[r²SCAN] BPN2 in P21, no. 4: net magnetic moment μ = 0.0 μB per atom
[r²SCAN] La3CaSi2I4 in Pm, no. 6: net magnetic moment μ = 0.0 μB per atom
[r²SCAN] HfCu2Tl2S4 in C2/m, no. 12: net magnetic moment μ = 0.0 μB per atom
[r²SCAN] AuCu2PSe4 in Pmn21, no. 31: net magnetic moment μ = 0.0 μB per atom
[r²SCAN] TiGa2ZnN4 in P-42m, no. 111: net magnetic moment μ = 0.0 μB per atom
[r2SCAN+rVV10] BeMgGeSe4 in I-4, no. 82: net magnetic moment μ = 0.0 μB per atom
[HSE] ZnLi2SiTe4 in I-42m, no. 121: net magnetic moment μ = 0.0 μB per atom
[HSE] RbHf2N3 in I4/mmm: net magnetic moment μ = 0.0 μB per atom